Calculated properties

We ran hybrid DFT (HSE06) on an O vacancy near the interface of Al2O3 on As-terminated In0.5Ga0.5As(001) (1.8 Å into the amorphous Al2O3 from interface 1, the upper As-terminated (001) face of In0.5Ga0.5As against Al2O3, at a site bonded to 4 Al, Fermi level at the VBM of In0.5Ga0.5As, against O2 molecules) (remark: one site in one model; the carrier is trapped on other atoms nearby; not checked against measurements) and found that its ΔH_f (q = +1) is 6.52 eV.

We ran G0W0@ωB97X-D3(BJ)//ωB97X-D3(BJ) on gaseous Ni(iPr-amd) (name: (N,N'-diisopropylacetamidinato)nickel) (remark: not checked against measurements) and found that its negative of the energy of occupied level 7 relative to vacuum, counted from the highest, degenerate levels grouped is 7.8 eV, its negative of the energy of occupied level 8 relative to vacuum, counted from the highest, degenerate levels grouped is 8.0 eV, its negative of the energy of occupied level 9 relative to vacuum, counted from the highest, degenerate levels grouped is 8.4 eV, its negative of the energy of occupied level 10 relative to vacuum, counted from the highest, degenerate levels grouped is 8.6 eV, its negative of the energy of occupied level 11 relative to vacuum, counted from the highest, degenerate levels grouped is 9.8 eV and its negative of the energy of occupied level 12 relative to vacuum, counted from the highest, degenerate levels grouped is 9.9 eV.

When the reaction Si2H6 → SiH3* + SiH3* (dissociative adsorption) on bare monoclinic HfO2(-111) (1.31 nm² supercell) is calculated with transition-state theory on RPBE//r2SCAN+rVV10 (remark: r2SCAN+rVV10 missed its lab check on barriers; a barrierless path may exist; a higher saddle may lie on the way; this method's largest rise lies between other states), the log10 of the barrier-crossing rate in s⁻¹ per vacant site from the gas phase at 100 °C and 1 Torr is -8.4, the log10 of the barrier-crossing rate in s⁻¹ per vacant site from the gas phase at 200 °C and 1 Torr is -6.5, the log10 of the barrier-crossing rate in s⁻¹ per vacant site from the gas phase at 300 °C and 1 Torr is -5.3 and the log10 of the barrier-crossing rate in s⁻¹ per vacant site from the gas phase at 400 °C and 1 Torr is -4.3.

We ran r2SCAN ΔSCF on an O atom (bonded to 3 Hf at 1.98 to 2.45 Å; 2.7 Å from the defect's centre; 2.6 Å into the amorphous HfO2 from the electrode's outer plane) at a Ti vacancy (in the electrode's outer plane against the amorphous HfO2) in a stack of metal-insulator-metal stack of amorphous HfO2 and amorphous SiO2 with TiN(001) electrodes (oxygen excess of 1.7 nm⁻²) (remark: atoms' shifts narrowly missed their lab check; one small model of the interface; the stack has a lower, rebuilt form) and found that its E_B(O 1s, with defect) − E_B(O 1s, same atom without defect) is -0.06 eV.